Simulation summary

nickel monosilicide [Pnma], MnP structure with b < a < c, under (100) biaxial tension, equal in-plane strains, zero out-of-plane normal stress | RPBE (remark: not well converged with the k-mesh, so an early peak may not be real) | true stress averaged over the two in-plane directions at ε_biax = 0.8%: 1.97 GPa | true stress averaged over the two in-plane directions at ε_biax = 2%: 4.49 GPa | true stress averaged over the two in-plane directions at ε_biax = 4%: 7.98 GPa | true stress averaged over the two in-plane directions at ε_biax = 5%: 9.72 GPa | true stress averaged over the two in-plane directions at ε_biax = 6%: 11.0 GPa | true stress averaged over the two in-plane directions at ε_biax = 7%: 11.5 GPa
W [Im-3m], in biaxial tension in (100), equal strains in the plane, free along its normal | DFT-PBEsol | true stress averaged over the two in-plane directions at ε_biax = 9%: 33.7 GPa | true stress averaged over the two in-plane directions at ε_biax = 9.5%: 32.5 GPa | true stress averaged over the two in-plane directions at ε_biax = 10%: 29.2 GPa
titanium disilicide [Fddd], C54 structure, axes b < a < c, in biaxial tension in (001), equal strains in the plane, free along its normal | DFT-r2SCAN | true stress averaged over the two in-plane directions at ε_biax = 12%: 19.5 GPa | true stress averaged over the two in-plane directions at ε_biax = 14%: 20.3 GPa | true stress averaged over the two in-plane directions at ε_biax = 16%: 20.7 GPa | true stress averaged over the two in-plane directions at ε_biax = 18%: 20.7 GPa | true stress averaged over the two in-plane directions at ε_biax = 20%: 20.6 GPa | true stress averaged over the two in-plane directions at ε_biax = 22%: 20.2 GPa
cobalt disilicide [Fm-3m], CaF2 prototype, biaxial strain εxx = εyy > 0 with σzz = 0, z normal to (100) | DFT-PBEsol | true stress averaged over the two in-plane directions at ε_biax = 0.8%: 1.82 GPa | true stress averaged over the two in-plane directions at ε_biax = 2%: 4.59 GPa | true stress averaged over the two in-plane directions at ε_biax = 4%: 9.19 GPa | true stress averaged over the two in-plane directions at ε_biax = 6%: 13.7 GPa | true stress averaged over the two in-plane directions at ε_biax = 8%: 17.7 GPa | true stress averaged over the two in-plane directions at ε_biax = 10%: 21.4 GPa
ruthenium monoaluminide [Pm-3m], stretched equally in all directions within (110), thickness unconstrained | DFT-r2SCAN (remark: run without spin, though a magnetic state lies lower at the highest stress; past the first instability in r2SCAN) | true stress averaged over the two in-plane directions at ε_biax = 8%: 22.2 GPa | true stress averaged over the two in-plane directions at ε_biax = 10%: 24.0 GPa | true stress averaged over the two in-plane directions at ε_biax = 11.1%: 24.2 GPa | true stress averaged over the two in-plane directions at ε_biax = 12%: 24.1 GPa | true stress averaged over the two in-plane directions at ε_biax = 13%: 23.5 GPa | true stress averaged over the two in-plane directions at ε_biax = 14%: 21.9 GPa
iridium [Fm-3m], stretched equally in all directions within (111), thickness unconstrained | RPBE (remark: past the first instability in r2SCAN) | true stress averaged over the two in-plane directions at ε_biax = 8%: 35.0 GPa | true stress averaged over the two in-plane directions at ε_biax = 10%: 38.1 GPa | true stress averaged over the two in-plane directions at ε_biax = 12%: 39.5 GPa | true stress averaged over the two in-plane directions at ε_biax = 13%: 39.7 GPa | true stress averaged over the two in-plane directions at ε_biax = 14%: 39.6 GPa | true stress averaged over the two in-plane directions at ε_biax = 16%: 38.2 GPa
hafnium(IV) oxide [P2_1/c], monoclinic baddeleyite, a < b < c, β = 100°, under (001) biaxial tension with equal in-plane strains and zero out-of-plane normal stress | RPBE | true stress averaged over the two in-plane directions at ε_biax = 3.5%: 11.0 GPa | true stress averaged over the two in-plane directions at ε_biax = 3.8%: 11.1 GPa
indium monophosphide [F-43m], stretched equally in all directions within (111), thickness unconstrained | RPBE | true stress averaged over the two in-plane directions at ε_biax = 12%: 8.42 GPa | true stress averaged over the two in-plane directions at ε_biax = 14%: 8.87 GPa | true stress averaged over the two in-plane directions at ε_biax = 16%: 9.14 GPa | true stress averaged over the two in-plane directions at ε_biax = 18%: 9.27 GPa | true stress averaged over the two in-plane directions at ε_biax = 20%: 9.26 GPa | true stress averaged over the two in-plane directions at ε_biax = 22%: 9.16 GPa